{"compound": "β-phase ZrF4(-111)", "system": "reaction Zr(NMe2)4* → Zr vacancy + Zr(NMe2)4(g) at a top Zr atom (originally bonded to 6 F), lateral cell area of 1.80 nm²", "method": "ωB97M-V//r²SCAN+rVV10", "remark": "not checked against measurements; a state may be metastable", "ΔE_des of the etch product [eV]": 2.81}
{"compound": "fluorinated monoclinic HfO2(-111), with 18.3 F per nm²", "system": "reaction Hf(PMe3)2* + 4 F* → Hf vacancy + HfF4(PMe3)2(g) at a top Hf atom (originally bonded to 6 F; already out on the surface, 6.3 Å from its lattice site), in a rebuilt form of the surface, 1.31 nm² cell", "method": "RPBE//r²SCAN+rVV10", "remark": "not checked against measurements; a state may be metastable; the surface has many rebuilt forms, and lower ones may exist; the surface is metastable, as it has a lower form", "ΔE_des of the etch product [eV]": 0.83}
{"compound": "six-coordinate site of α-AlF3(01-12)", "system": "reaction Al(PEt3)* + 3 F* → Al vacancy + AlF3(PEt3)(g) at a top Al atom (originally bonded to 6 F), lateral cell area of 1.92 nm²", "method": "RPBE//r²SCAN+rVV10", "remark": "not checked against measurements; a state may be metastable", "ΔE_des of the etch product [eV]": 2.31}